First-principles data

Q: What does r²SCAN give for Sr₄TiRuO₈ (space group Cmmm)?
A: The rms displacement of Ru along the a axis at 298 K is 0.049 Å, the rms displacement u_rms of Ru along [010] at T = 298 K is 0.061 Å, the u_rms,∥c(Ru, 298 K) is 0.049 Å, the rms displacement of O along the a axis at 298 K is 0.094 Å, the rms displacement u_rms of O along [010] at T = 298 K is 0.088 Å and the u_rms,∥c(O, 298 K) is 0.094 Å.

Q: What does r²SCAN give for Gd₃SbO₇ (space group Cmcm)?
A: The rms displacement of Gd along the a axis at 298 K is 0.089 Å, the rms displacement u_rms of Gd along [010] at T = 298 K is 0.067 Å, the u_rms,∥c(Gd, 298 K) is 0.064 Å, the rms displacement of Sb along the a axis at 298 K is 0.054 Å, the rms displacement u_rms of Sb along [010] at T = 298 K is 0.050 Å and the u_rms,∥c(Sb, 298 K) is 0.048 Å.

Task: estimate the r²SCAN result for double perovskite La₂MgPtO₆.
Answer: rms displacement of La along the a axis at 298 K 0.074 Å, rms displacement u_rms of La along [010] at T = 298 K 0.074 Å, u_rms,∥c(La, 298 K) 0.074 Å, rms displacement of Mg along the a axis at 298 K 0.070 Å, rms displacement u_rms of Mg along [010] at T = 298 K 0.070 Å and u_rms,∥c(Mg, 298 K) 0.071 Å

Task: estimate the r2SCAN+U result for Sr10FeRu4O20 (space group I4/m).
Answer: u_rms,∥c(Sr, 298 K) 0.067 Å, u_rms of Sr perpendicular to c at 298 K 0.087 Å, u_rms,∥c(Fe, 298 K) 0.071 Å, u_rms of Fe perpendicular to c at 298 K 0.059 Å, u_rms,∥c(Ru, 298 K) 0.059 Å and u_rms of Ru perpendicular to c at 298 K 0.050 Å

Task: estimate the r²SCAN result for Cs₃AuGe₄ (space group Pmmn).
Answer: rms displacement of Cs along the a axis at 298 K 0.185 Å, rms displacement u_rms of Cs along [010] at T = 298 K 0.216 Å, u_rms,∥c(Cs, 298 K) 0.179 Å, rms displacement of Au along the a axis at 298 K 0.155 Å, rms displacement u_rms of Au along [010] at T = 298 K 0.151 Å and u_rms,∥c(Au, 298 K) 0.111 Å

Task: estimate the r²SCAN result for FeTeS (space group Pmn2₁).
Answer: rms displacement of S along the a axis at 298 K 0.069 Å, rms displacement u_rms of S along [010] at T = 298 K 0.061 Å and u_rms,∥c(S, 298 K) 0.064 Å

Q: What does r²SCAN give for Ag₃(AsO₄)₂ (space group P2₁/c)?
A: The rms displacement of Ag along the a axis at 298 K is 0.093 Å, the rms displacement u_rms of Ag along [010] at T = 298 K is 0.118 Å, the u_rms,∥c(Ag, 298 K) is 0.136 Å, the rms displacement of As along the a axis at 298 K is 0.085 Å, the rms displacement u_rms of As along [010] at T = 298 K is 0.103 Å and the u_rms,∥c(As, 298 K) is 0.097 Å.

Task: estimate the r2SCAN+rVV10 result for BaZn₂Sb₂ (space group Pnma).
Answer: rms displacement of Sb along the a axis at 298 K 0.111 Å, rms displacement u_rms of Sb along [010] at T = 298 K 0.107 Å and u_rms,∥c(Sb, 298 K) 0.101 Å

Q: What does r²SCAN give for NaAlGe (space group P4/nmm)?
A: The u_rms,∥c(Na, 298 K) is 0.133 Å, the u_rms of Na perpendicular to c at 298 K is 0.146 Å, the u_rms,∥c(Al, 298 K) is 0.111 Å, the u_rms of Al perpendicular to c at 298 K is 0.091 Å, the u_rms,∥c(Ge, 298 K) is 0.099 Å and the u_rms of Ge perpendicular to c at 298 K is 0.097 Å.

Task: estimate the r²SCAN result for YBiO₄ (space group C2/c).
Answer: rms displacement of O along the a axis at 298 K 0.084 Å, rms displacement u_rms of O along [010] at T = 298 K 0.081 Å and u_rms,∥c(O, 298 K) 0.088 Å

Q: What does r2SCAN+rVV10 give for Li₂HgBr₄ (space group I4̄)?
A: The u_rms,∥c(Li, 298 K) is 0.201 Å, the u_rms of Li perpendicular to c at 298 K is 0.207 Å, the u_rms,∥c(Hg, 298 K) is 0.215 Å, the u_rms of Hg perpendicular to c at 298 K is 0.206 Å, the u_rms,∥c(Br, 298 K) is 0.184 Å and the u_rms of Br perpendicular to c at 298 K is 0.189 Å.

Q: What does r²SCAN give for Cu₂BeSnSe₄ (space group I4̄)?
A: The u_rms,∥c(Se, 298 K) is 0.096 Å and the u_rms of Se perpendicular to c at 298 K is 0.095 Å.

Task: estimate the r2SCAN+U result for CaCoSi₂O₆ pyroxene.
Answer: rms displacement of Si along the a axis at 298 K 0.061 Å, rms displacement u_rms of Si along [010] at T = 298 K 0.066 Å, u_rms,∥c(Si, 298 K) 0.061 Å, rms displacement of O along the a axis at 298 K 0.080 Å, rms displacement u_rms of O along [010] at T = 298 K 0.084 Å and u_rms,∥c(O, 298 K) 0.078 Å

Q: What does r²SCAN give for aragonite-type PbCO₃?
A: The rms displacement of Pb along the a axis at 298 K is 0.115 Å, the rms displacement u_rms of Pb along [010] at T = 298 K is 0.122 Å, the u_rms,∥c(Pb, 298 K) is 0.110 Å, the rms displacement of C along the a axis at 298 K is 0.101 Å, the rms displacement u_rms of C along [010] at T = 298 K is 0.103 Å and the u_rms,∥c(C, 298 K) is 0.111 Å.

Q: What does r²SCAN give for CuIn3P2S2 (space group P-4m2)?
A: The u_rms,∥c(S, 298 K) is 0.097 Å and the u_rms of S perpendicular to c at 298 K is 0.096 Å.

Task: estimate the r²SCAN result for Zr₃WN₆ (space group Cmc2₁).
Answer: rms displacement of N along the a axis at 298 K 0.072 Å, rms displacement u_rms of N along [010] at T = 298 K 0.075 Å and u_rms,∥c(N, 298 K) 0.071 Å